First-principles data

crystal; system; functional; smallest Cl-Ru spacing around the Cl solute [Å]; smallest Cl-Al spacing around the Cl solute [Å]; Bader partial charge of the Cl impurity atom [e]; Hirshfeld spin moment of the Cl solute [μ_B]; V_Vor(Cl solute) [Å^3]
Cl substituting for Al at the Σ3 (111)[1-10] symmetric tilt grain boundary in RuAl with the CsCl structure; most stable site, one solute atom per 0.62 nm²; r2SCAN; 2.34; 3.06; -0.54; 0.00; 14.1